Calculated properties

PBE gives Cd3SSeTe (space group #8) a mean distance from Cd to its 4 nearest neighbours of 2.709 Å. r2SCAN gives ordered Zn$_{0.5}$Cd$_{0.5}$S (space group Pmmn) (4/4 SL) a volume of 18.3 Å³/atom.